Calculated properties

With r2SCAN, we obtain for a nanosheet of In4Se3S (remark: doubtful) an ionization energy of 6.33 eV.
With HSE06+D3(BJ), we obtain for a neutral Cl antisite on the Se site (Cl(Se)) (site 3 of 3) in WSe6ICl6 (P-1) (pure-element reservoirs, 28-atom supercell) (remark: doubtful: it includes the strain energy of another functional's geometry) an E_form of -0.31 eV.
Calculations on the neutral Sc vacancy (V(Sc)) in Ru3Sc3Ge2Si (P-62m) (27-atom supercell) with r2SCAN yield a density of states within about 0.4 eV of the Fermi energy of 0.433 states/eV per atom.
Calculations on WVNbTa(110) surface (F-43m) (d_slab = 11.2 Å) with HISS+SOC (remark: doubtful: it includes the strain energy of another functional's geometry) yield a surface energy of 2.83 J m⁻².